Computed values

| compound | case | functional | remark | result |
|---|---|---|---|---|
| O3 adsorbed on Rh(211) precovered with 1.7 (EtCp) per nm² | 1.78 nm² cell | RPBE//rev-vdW-DF2 | the same calculation in rev-vdW-DF2 missed its lab check on clean surfaces; includes a transfer of charge that depends on the cell, and is probably overstated; an adsorbed state may be short-lived; only a state on top of the layer, and a chemisorbed one may have been missed; it may split as it lands | adsorption energy, with more negative values meaning stronger binding -0.49 eV |
| exchange reaction BH(CH3)2(g) + SiH4(g) → BH2CH3(g) + SiH3CH3(g) | - | ωB97M-V//ωB97X-D3(BJ) | not checked against measurements | activation enthalpy at 298 K relative to the separated reactants on the singlet surface 92.9 kJ/mol |
| amorphous Ga-Zn oxide (Ga:Zn = 1:5) | O atom (neighbours Zn at 1.80 Å (which has 3 O), Ga at 1.91 Å (4 O), Zn at 2.08 Å (4 O); 2.21 Å from the defect) at an O vacancy (charge +2; the missing O was bonded to 1 Ga and 3 Zn; nearest metals Ga at 2.0 Å, Zn at 2.1 Å, Zn at 2.6 Å, Zn at 2.7 Å and Ga at 3.2 Å) | r²SCAN | not checked against measurements; a learned potential made the glass; without the cell's charged background, about 0.2 eV higher per unit of positive charge; with the core hole its sign may differ | initial-state contribution to the O 1s binding energy shift from the average over O atoms in the defect-free film 0.87 eV; defect-induced initial-state shift in the O 1s binding energy of the same atom 1.06 eV |
| gaseous TeCl | name: tellurium monochloride | binary-encounter-Bethe (BEB) theory on G0W0 levels//ωB97X-D3(BJ) | not checked against measurements | total ionization cross section at an incident electron energy of 70 eV 8.93 Å²; total ionization cross section at an incident electron energy of 100 eV 8.20 Å²; total ionization cross section at an incident electron energy of 200 eV 5.99 Å²; total ionization cross section at an incident electron energy of 500 eV 3.29 Å²; total ionization cross section at an incident electron energy of 1000 eV 1.94 Å² |